First-principles data

At the r2SCAN+rVV10 level, an α-In2Se3-type monolayer of Al2Se2Te (Se-Al-Se-Al-Te from the bottom) (the polar form is the one with its fourfold metal below, in the reversed form with its fourfold metal above, on the polar form's lattice) (remark: not checked against measurements) shows a total energy referenced to the polar state of 84.40 meV per 5-atom cell and an electrostatic potential jump across the slab, top minus bottom vacuum of 1.933 V.

According to r2SCAN, an α-In2Se3-type monolayer of In2S2Se (S-In-S-In-Se from the bottom) (the polar form is the one with its fourfold metal below, in a form that is polar, but stacked as AbBaC, on the polar form's lattice) (remark: not checked against measurements) has a total energy referenced to the polar state of 4.89 meV per 5-atom cell.

At the LDA level, an α-In2Se3-type monolayer of Ga2SeTe2 (Se-Ga-Te-Ga-Te from the bottom) (the polar form is the one with its fourfold metal below, in a form with one metal between sixfold and fourfold, on its own relaxed lattice) (remark: not checked against measurements; rough, as the gap is nearly or fully closed; the gap closes away from the polar form, so it's sensitive to the k-mesh) shows a total energy referenced to the polar state of -19.95 meV per 5-atom cell.